1. CdAt$_{2}$ in P$\bar{3}$m1, #164: HLE16 average electronic part of the relative permittivity 4.580, n$_{avg}$ (long-wavelength limit, mean over directions) 2.140, birefringence Δn (n$_{e}$ − n$_{o}$) -0.248
2. ordered InCl$_{0.6}$I$_{0.4}$ in C2/m, #12: DFT (PBEsol) (remark: doubtful) average electronic part of the relative permittivity 7.532, n$_{avg}$ (long-wavelength limit, mean over directions) 2.744
3. SrCaSe2S2 in Pnc2: DFT (PBEsol) (remark: doubtful) average electronic part of the relative permittivity 7.141, n$_{avg}$ (long-wavelength limit, mean over directions) 2.672
4. Ra$_{2}$ScSbO$_{6}$ in Fm$\bar{3}$m, #225: r2SCAN+D3(BJ) average electronic part of the relative permittivity 4.303, n$_{avg}$ (long-wavelength limit, mean over directions) 2.074, birefringence Δn (n$_{e}$ − n$_{o}$) 0.000
5. GaSeS in P1, #1: DFT (PBEsol) (remark: doubtful) average electronic part of the relative permittivity 8.793, n$_{avg}$ (long-wavelength limit, mean over directions) 2.965
6. ordered BaPbHf$_{0.5}$Zr$_{1.5}$O$_{6}$ in P$\bar{4}$m2, #115: DFT (PBEsol) average electronic part of the relative permittivity 5.909, n$_{avg}$ (long-wavelength limit, mean over directions) 2.431, birefringence Δn (n$_{e}$ − n$_{o}$) 0.000
7. ordered Sc$_{0.8}$Ga$_{0.2}$N in Immm, #71: DFT (PBEsol) (remark: doubtful) average electronic part of the relative permittivity 10.97, n$_{avg}$ (long-wavelength limit, mean over directions) 3.313
8. Cs$_{2}$Ca$_{2}$H$_{2}$ClF$_{3}$ in Fmmm, #69: DFT (PBEsol) average electronic part of the relative permittivity 2.873, n$_{avg}$ (long-wavelength limit, mean over directions) 1.695